At the r2SCAN level, Ag4 Al4 Ba1 (space group P4_2/nmc) shows a spectral width of the hyperbolic regime of 0.00 eV and a mean imaginary part of the interband dielectric function from 800 to 2500 nm of 39.